Calculated properties

At the HSE06 level, a magnesium–vacancy defect pair (MgAl–VAl) in Al1 N1 (charge 0, spin 1, about Cs symmetry, nucleus: Al with 4 N at 1.85 to 1.90 Å, 4.65 Å from the atom with the most spin, mean of 2 alike) (remark: the ground state is unsure; may be spin-contaminated) shows a quadrupole coupling eQVzz/h of ²⁷Al of 3.23 MHz, a field-gradient asymmetry η of 0.79, a net spin on the atom (in its Voronoi cell) of -0.003 electrons, a net s spin on the atom (in its PAW sphere) of 0.003 electrons, a net p spin on the atom (in its PAW sphere) of 0.005 electrons and a net d spin on the atom (in its PAW sphere) of -0.005 electrons.